- zincite (ZnO), technetium atom occupying a zinc lattice site, charge +1, spin 2, about Cs symmetry, nucleus: Zn with 4 O at 1.93 to 2.03 Å, 2.99 Å from the atom with the most spin, mean of 2 alike: r²SCAN on HSE06 geometries (remark: the isotropic part lacks core polarization) ⁶⁷Zn Fermi contact parameter a 4.51 MHz, axial hyperfine parameter b(⁶⁷Zn) (where A∥ = a + 2b) 0.12 MHz